Simulation summary

Within r²SCAN, Sr2EuCu2GaO7 (Ima2) (at 300 K) is found to have a median phonon MFP for thermal transport of 16 nm, a median group velocity of heat-carrying phonons of 2.7 km/s and a κ-weighted median phonon relaxation time of 6.6 ps. trigonal PtNa₂TeO₆ (P3̄1c) (at 600 K) was studied in r²SCAN, where its lattice component of thermal conductivity (κl) equals 4.1 W/mK, its lattice thermal conductivity κ_pure of isotopically pure material equals 4.1 W/mK, its lattice thermal conductivity of a polycrystal with 100 nm grains equals 3.4 W/mK, its thermal diffusivity of the lattice equals 1.3 mm²/s, its constant-volume heat capacity equals 3.05 MJ/(m³ K) and its heat-capacity-weighted anharmonic phonon linewidth as a percentage of frequency equals 2.7.